First-principles data

With DFT-r2SCAN, we obtain for orthorhombic Bi₄AsO₄Te in Cmmm a largest site-resolved magnetic moment of 0.19 μB, a saturation magnetization of 0.02 T and a Fermi-level spin polarization magnitude of 21 %.
Calculations on orthorhombic Cu₂AlO₃ in Pmmn with r2SCAN+U+rVV10 yield a largest site-resolved magnetic moment of 0.44 μB, a saturation magnetization of 0.00 T and a ferromagnetic stabilization energy relative to the lowest competing magnetic order of -8 meV per magnetic atom.